Calculated properties

Q: What does harmonic transition-state theory on RPBE//rev-vdW-DF2 give for breakdown of CCHCH<sub>2</sub>CCCHCHC already adsorbed on ruthenium (0001) into CCHCH<sub>2</sub>CC* and CHCHC*?
A: The log10 of the forward rate constant in s⁻¹ (200 °C) is 1.5, the log10 of the forward rate constant in s⁻¹ (300 °C) is 3.6, the log10 of the forward rate constant in s⁻¹ (400 °C) is 5.1 and the log10 of the backward rate constant in s⁻¹ (300 °C, per site at unit coverages) is 3.5.